Simulation summary

Q: What does HSE06 give for Mg2Pb5Se2Te5 (R3m) (ε_biax = +1.5% in the (0001) plane, all other strains zero)?
A: The avg. NN distance r_NN is 3.101 Å, the smallest first-neighbour distance of selenium is 2.908 Å and the longest center-to-vertex distance in the Se coordination polyhedron is 3.175 Å.

Q: What does r²SCAN give for F6MoPb (P312) (under uniaxial strain of +3% in the [0001] direction)?
A: The magnetic moment is 0.25 μB/atom.

Task: estimate the LDA result for Al5As2GaP4 (Cm).
Answer: mean atomic volume 20.7 Å3/atom

Q: What does HSE06 give for KLiNb2O6 (Amm2)?
A: The formation enthalpy is -2.64 eV per atom.

Task: estimate the LDA result for CrMn3 (Pm-3m).
Answer: density of states within about 0.2 eV of the Fermi energy 1.254 states/eV per atom and average band velocity magnitude at E_F 4.189 10⁵ m/s

Task: estimate the vdW-DF result for Au2Pb3 (P6_3/mmc) (ε_biax = +1% in the (0001) plane, all other strains zero).
Answer: density of states within about 0.2 eV of the Fermi energy 0.555 states/eV per atom, strain energy 2.347 meV atom⁻¹ and average of the two in-plane principal stresses (tension taken as positive) 1.001 GPa

Q: What does HSE06 give for Fe3Co3Ni (I4mm) (-2.4% biaxial strain in the (110) plane)?
A: The magnetic moment is 2.20 μB/atom.

Task: estimate the r²SCAN result for thallium lead triiodide (TlPbI3) (Cmcm) (+1.2% equibiaxial strain in (001)) (remark: doubtful).
Answer: harmonic mean of the directional hole effective masses 0.785 m0

Task: estimate the PET-OMAD-S (machine-learned potential) result for AuBr2ClK2Rb2 (P2/m).
Answer: mean atomic volume 36.8 Å3/atom

Task: estimate the GGA-PBEsol result for CuTi2 (Fd-3m).
Answer: density of states within about 0.4 eV of the Fermi energy 1.344 states/eV per atom, spin polarization near E_F 1.94 % and largest on-site spin moment 0.192 μ_B

Task: estimate the BEEF-vdW result for S2Sb9Se4 (P-1) (remark: doubtful: it includes the strain energy of another functional's geometry).
Answer: formation enthalpy -0.13 eV per atom

Q: What does MACE-MPA-0 (machine-learned potential) give for Li7Rh (Fm-3m)?
A: The polycrystalline shear modulus in the Voigt-Reuss-Hill approximation is 9.55 GPa, the Hill Young's modulus E_H is 25.69 GPa, the elastic constant C11 is 30.99 GPa, the elastic constant C12 is 25.93 GPa, the elastic constant C44 is 21.21 GPa and the ν_H is 0.345.

Q: What does SevenNet-0 (machine-learned potential) give for GaMnSr (P4/nmm)?
A: The polycrystalline shear modulus in the Voigt-Reuss-Hill approximation is 11.90 GPa, the Hill Young's modulus E_H is 31.63 GPa, the elastic constant C11 is 49.11 GPa, the elastic constant C12 is 12.97 GPa, the elastic constant C13 is 27.50 GPa and the elastic constant C33 is 47.25 GPa.

Task: estimate the HSE06+D3(BJ) result for GaHgSSe (P6_3mc) (using the InGaSSe cell parameters).
Answer: calculated energy gap 0.00 eV

Q: What does HSEsol give for CsNa2As (Fm-3m)?
A: The calculated smallest valence-to-conduction band gap at the same k-point is 1.271 eV and the harmonic mean of the directional hole effective masses is 0.264 m0.

Task: estimate the SG4 result for LiNbRuSi (F-43m).
Answer: lowest zone-centre optic mode frequency (negative when imaginary) 240.0 cm-1, average ε_∞ 24.52, long-wavelength refractive index n_∞ averaged over polarisation directions 4.952 and refractive index difference n_e − n_o 0.000

Task: estimate the GGA-PBEsol result for La4Ga3Sn (Pmm2).
Answer: density of states within about 0.2 eV of the Fermi energy 1.008 states/eV per atom

Task: estimate the HSE06+D3(BJ) result for C6H6N2OTe2 (P2_1).
Answer: calculated smallest valence-to-conduction band gap at the same k-point 1.123 eV and harmonic mean of the directional hole effective masses 1.725 m0

Task: estimate the LAK result for CsSe2Ti (C2/c) (ε_biax = -3% in the (100) plane, all other strains zero).
Answer: magnetic moment 0.25 μB/atom

Q: What does r²SCAN give for Cu2O4Sr (I4_1/a)?
A: The unit-cell edge length a is 5.962 Å, the lattice parameter c is 9.498 Å, the theoretical density is 5.483 g/cm^3, the avg. NN distance r_NN is 1.940 Å, the smallest first-neighbour distance of strontium is 2.543 Å and the longest center-to-vertex distance in the Sr coordination polyhedron is 2.604 Å.

Q: What does vdW-DF3-opt1 give for Pu2C3-type diyttrium tricarbide (at 16 GPa)?
A: The density of states within about 0.4 eV of the Fermi energy is 0.344 states/eV per atom.

Q: What does GGA-PBEsol give for Y3CoInS7 (P63)?
A: The largest on-site spin moment is 0.789 μ_B.

Task: estimate the HSE06 result for KTe2Ti (R3m).
Answer: calculated energy gap 1.36 eV

Task: estimate the r2SCANh result for BePbTe4Zn2 (P3m1).
Answer: calculated energy gap 1.05 eV